First-principles data

low-density a-InGaZnO₄ (4.75 g/cm³) with interstitial O (EF = E_CBM, μ_O = ½E(O₂), peroxide site, bond lengths at q = 0: O(1)–Ga 1.91 Å, O(1)–Zn 2.03 Å, O(2)–Ga 1.89 Å, O(2)–Zn 2.20 Å) was studied in HSE06 hybrid DFT (remark: a learned potential made the glass; not checked against measurements, and a related check on crystals missed; one site in one model), where its formation energy (charge 0) equals 1.03 eV and its formation energy (charge -2) equals -0.96 eV.

Within RPBE//rev-vdW-DF2, Cu(111) with adsorbed CHCHCCHO (remark: the same calculation in rev-vdW-DF2 missed its lab check) is found to have a formation energy (against CH4(g), H2O(g) and H2(g)) of 7.64 eV.

Within rev-vdW-DF2, W((CH3)3CN)2(CH3NCH2)(N(CH3)2) adsorbed on W(110) (remark: this method missed its lab check) is found to have a formation energy (against W(s), CH4(g), NH3(g) and H2(g)) of 5.18 eV.

Within r2SCAN+rVV10//rev-vdW-DF2, Ir(111) with adsorbed AlH₃Cl (remark: the same calculation in rev-vdW-DF2 missed its lab check; a bond is so stretched that an adsorbate may be little more than its pieces) is found to have a formation energy (against Al(s), HCl(g) and H2(g)) of -5.56 eV.

cyclo[C(CH(CH₃)₂)CHCH₂C(CH₃)CHCH]/Ru(101̄5) adsorption system was studied in r2SCAN+rVV10//rev-vdW-DF2 (remark: the same calculation in rev-vdW-DF2 missed its lab check), where its formation energy (against CH4(g) and H2(g)) equals 6.25 eV.

Rh(211) with adsorbed CH₂OH was studied in r2SCAN+rVV10//rev-vdW-DF2 (remark: the same calculation in rev-vdW-DF2 missed its lab check; the slab's lower magnetic state isn't used), where its formation energy (against CH4(g), H2O(g) and H2(g)) equals 0.53 eV.

Within rev-vdW-DF2, CH₃C(CH₂)N* on Si-terminated Mo₃Si(110) (remark: this method missed its lab check) is found to have a formation energy (against CH4(g), NH3(g) and H2(g)) of 2.09 eV.

oxygen interstitial defect in amorphous In-Ga-Zn oxide of metal composition In:Ga:Zn = 1:2:1 (Fermi level at the CBM, chemical potential set by ½O₂, site forming a peroxide-type O–O dimer in the 0 charge state, one atom with bond lengths of 2.03 Å to Zn and 2.17 Å to In, the other 2.18, 2.25 and 2.52 Å to In) was studied in HISS (remark: a learned potential made the glass; not checked against measurements, and a related check on crystals missed; a single hole may be bound too weakly; one site in one model), where its formation energy (charge -1) equals -1.13 eV.

Within optB88-vdW//rev-vdW-DF2, N(CH₃)₂ adsorbed at the (011) face of IrSi with Si termination (axis convention b < a < c) (remark: the same calculation in rev-vdW-DF2 missed its lab check) is found to have a formation energy (against CH4(g), NH3(g) and H2(g)) of 0.68 eV.

CHCHCHC adsorbed on the (010) surface of NiSi with mixed Ni/Si termination (lattice parameters b < a < c) was studied in rev-vdW-DF2 (remark: this method missed its lab check; the surface itself rearranges), where its formation energy (against CH4(g) and H2(g)) equals 3.82 eV.

Within RPBE//rev-vdW-DF2, Co(cyclo[CCHCHCHCH]) adsorbed on Al/Co-terminated CoAl(110) (remark: the same calculation in rev-vdW-DF2 missed its lab check) is found to have a formation energy (against Co(s), CH4(g) and H2(g)) of 7.21 eV.

MoF adsorbed on Mo(110) precovered with 8.0 N per nm² (1.12 nm² cell) was studied in optB88-vdW//rev-vdW-DF2 (remark: the same calculation in rev-vdW-DF2 missed its lab check on clean surfaces), where its formation energy (against Mo(s), HF(g) and H2(g)) equals -1.11 eV and its change in adsorption energy from the clean surface (positive if weaker) equals -0.62 eV.